Computed values

When a neutral aluminum-on-gallium antisite (Al_{Ga}) in orthorhombic ordered Ga0.4Al0.6Sb [Imm2] (30 atoms/cell) is calculated with DFT (r2SCAN), the mean outward relaxation of the nearest neighbours around the defect is 0.011 Å and the maximum host-atom displacement is 0.013 Å.